First-principles data

[PBEsol+DMFT] Mn2Pt5Zn in Pbam, (100) surface, 5.4 Å film: largest lasting moment of a d shell in the paramagnet = 4.185 μB, largest instantaneous moment of a d shell = 4.255 μB
[GW (G₀W₀@HSE06)] orthorhombic Ga7AlP6As2 in Cmm2: theoretical widest gap near the Fermi level = 2.058 eV, theoretical gap between filled and empty levels = 2.058 eV
[PBEsol+U] rhombohedral MgZnPbMnO6 in R3: net moment = 0.30 μB per atom
[AM05] tetragonal MgHg2ZnSe4 in I-42m: hole mass (harmonic mean over directions) = 0.135 m_e, energy of mixing from Hg3ZnSe4 and Mg3ZnSe4 in the I-42m structure = 5.224 meV/atom
[DFT-r2SCAN] monoclinic CsCdInP2 (1 0 0) surface in C2/m, 13.7 Å film: theoretical band gap = 1.06 eV
[HSEsol] Sr6Sb3O2, (101)-oriented slab, about 15 Å thick (on the ordered crystal's own axes), with C for the outermost O: theoretical band gap = 0.00 eV
[DFT (LDA)] L12 NbIr3, Co(Ir), 8.33% Co: density of states within about 0.4 eV of the Fermi level = 0.496 states/eV per atom
[BLYP] orthorhombic Cu2GeSSe2 (1 0 0) surface in Cmc21, 11.5 Å film: electron affinity = 3.94 eV
[DFT-r2SCAN] monoclinic SrGeSe3 (0 0 1) surface in C2/m, 4.7 Å film: surface energy = 0.15 J/m²
[PET-OMat-S (machine-learned potential)] orthorhombic WMoIrAg in Pmma (remark: without LO-TO splitting): top optical phonon = 231 cm⁻¹
[DFT-HSE06] hexagonal calcium iridate in P6322, Pt(Ir), 1 in 6: density of states within about 0.4 eV of the Fermi level = 0.244 states/eV per atom
[r2SCANh] BaNiO3 in P63mc, Ca substituting for Ba, 1 in 6: theoretical widest gap near the Fermi level = 2.865 eV, theoretical gap between filled and empty levels = 2.865 eV
[DFT-r2SCAN] ScSe in P63/mmc, neutral B interstitial, 36-atom cell, Sc-rich (remark: doubtful: it includes the strain energy of another functional's geometry): defect formation energy = 3.13 eV
[vdW-DF-cx] Ir2PdNi in R-3m, (11-20) surface, 5.4 Å film: theoretical band gap = 0.00 eV
[DFT-PBEsol] monoclinic Hf2TiPt2Ni2As4 in Pm, Pd(Ni) (9-fold site), 1 in 6: density of states within about 0.4 eV of the Fermi level = 0.363 states/eV per atom
[DFT-PBEsol] monoclinic Zr2In in C2/m: density of states within about 0.2 eV of the Fermi level = 0.704 states/eV per atom
[MS-PBEl] trigonal Ba3ScBi2O9 in P-3m1, neutral Va(Bi), 30-atom cell: density of states within about 0.4 eV of the Fermi level = 0.639 states/eV per atom
[DFT-HSE06] monoclinic YHf2N3 in C2/m, C(N) (site 1 of 2), 1 in 15: substitution energy = 1.42 eV
[DFT-PBEsol] Mo2N3 in Cm, (010) surface, 4.3 Å film: theoretical band gap = 0.00 eV
[DFT-r2SCAN] orthorhombic WAg in Cmme: density of states within about 0.2 eV of the Fermi level = 0.458 states/eV per atom, mean Fermi velocity = 5.928 10⁵ m/s
[DFT-PBEsol] CaY2Se4 in Imma, (110) surface, 11.6 Å film: surface energy = 0.44 J/m²
[DFT-r2SCAN] tetragonal ScPt2Si2 in P4/nmm, Zr(Sc), 1 in 8: substitution energy = 0.24 eV
[DFT (LDA)] MoCoNi2Si5 in Imm2 (remark: doubtful: it includes the strain energy of another functional's geometry): energy of formation = -0.40 eV per atom
[DFT-PBEsol] rhombohedral Pd3Cu4 in R-3, Zn(Cu) (next to 8 Cu), 1 in 16 (remark: doubtful): density of states within about 0.4 eV of the Fermi level = 0.492 states/eV per atom
[DFT-r2SCAN] tetragonal distrontium iridium tetroxide in I4/mmm: density of states within about 0.4 eV of the Fermi level = 0.431 states/eV per atom
[PET-OMat-S (machine-learned potential)] tetragonal Zr2Ag3 in P4/nmm: elastic constant C44 = 59.99 GPa, Poisson's ratio (Hill average) = 0.331
[r2SCAN+rVV10] tetragonal CaRhN in P4/mmm, C(N), 1 in 8: substitution energy = 1.79 eV
[DFT-PBEsol] orthorhombic InGaAsSb in Pmn21, Pb(Ga), 1 in 8: substitution energy = 1.13 eV
[r2SCAN+D3(BJ)] triclinic Ni2Nb4S8Te3Se in P1: energy of mixing from NiNb2S4Se2 and NiNb2S4Te2 in the C2/m structure = 0.520 meV/atom
[DFT (LDA)] orthorhombic SiGe (0 1 0) surface in Pnnm, 11.8 Å film, hydrogen-capped: ionization potential = 4.44 eV
[HISS] Bi2Se2Te in R3m, sheet, 3 layers (remark: doubtful): ionization potential = 4.94 eV
[r2SCAN+SOC] NbIr in P4/mmm, Sb substituting for Nb, 1 in 16: density of states within about 0.4 eV of the Fermi level = 0.763 states/eV per atom